{"formula": "Ti-Ni compound TiNi", "sg": "P31m", "measured": "TiNi (austenite, Pm-3m): Young's modulus = 83 GPa (approximate); TiNi (phase not stated): shear modulus = 27 GPa (parent (austenite) phase)", "xc": "r2SCAN meta-GGA", "shear modulus [GPa]": 40, "Young's modulus [GPa]": 110}
{"formula": "sodium manganese aluminum hydride (Na2MnAlH6)", "sg": "Fm-3m", "xc": "r2SCAN meta-GGA", "volume [Å³ per atom]": 10.0}
{"formula": "AgBrTe2", "sg": "C2", "xc": "HSE06 hybrid DFT", "calculated band gap [eV]": 1.47}
{"formula": "manganese osmium oxide (MnOs2O6)", "sg": "P321", "xc": "r2SCAN meta-GGA", "largest atomic moment [μB]": 3.71, "magnetisation [T]": 0.12, "size of the spin polarisation at Fermi level [%]": 100, "lead of parallel spins over the best other order [meV per magnetic atom]": -69}
{"formula": "lithium copper silicide (LiCu3Si)", "sg": "R3m", "xc": "r2SCAN meta-GGA", "density [g/cm³]": 6.44, "energy above competing phases [meV/atom]": 57, "cohesive energy [eV/atom]": 3.71, "states at Fermi level [per eV per atom]": 0.23}
{"formula": "nickel zinc gallium germanide (Ni2ZnGaGe)", "sg": "P3m1", "xc": "r2SCAN meta-GGA", "bulk modulus [GPa]": 142}
{"formula": "lithium silver cobalt fluoride (LiAgCoF6)", "sg": "P4_2nm", "xc": "r²SCANh", "formation energy [eV per atom]": -2.18}
{"formula": "Sr-Hg-Tl compound SrHg2Tl", "sg": "Fm-3m", "xc": "r2SCAN meta-GGA", "formation energy [eV per atom]": -0.42}
{"formula": "NiCrF6", "sg": "Fm-3m", "xc": "r²SCAN+U", "density [g/cm³]": 3.38, "energy above competing phases [meV/atom]": 34}
{"formula": "Cs-Ag compound CsAg", "sg": "Fm-3m", "xc": "HSE06 hybrid DFT", "calculated least direct gap [eV]": 1.35}
{"formula": "niobium cobalt beryllium phosphide (Nb3Co3Be2P)", "sg": "P-6", "xc": "r2SCAN meta-GGA", "volume [Å³ per atom]": 12.3}
{"formula": "NaBeH3", "sg": "P21", "xc": "r2SCAN meta-GGA", "volume [Å³ per atom]": 10.4}
{"formula": "Mg2VNi3Sb3", "sg": "I-4m2", "xc": "DFT (PBE)", "density [g/cm³]": 6.54, "energy above competing phases [meV/atom]": 7, "cohesive energy [eV/atom]": 3.76, "states at Fermi level [per eV per atom]": 0.43}
{"formula": "niobium molybdenum sulfide (NbMo6S8)", "sg": "R-3", "xc": "r2SCAN meta-GGA", "largest atomic moment [μB]": 1.20, "magnetisation [T]": 0.05, "size of the spin polarisation at Fermi level [%]": 32, "lead of parallel spins over the best other order [meV per magnetic atom]": 24.3}
{"formula": "Li4SeO5", "sg": "C2/c", "xc": "HSE06 hybrid DFT", "calculated band gap [eV]": 4.97}
{"formula": "ClHoO", "sg": "P4/nmm", "xc": "r²SCAN+rVV10", "remark": "4f moments left out", "net magnetic moment [μB per atom]": 0.00}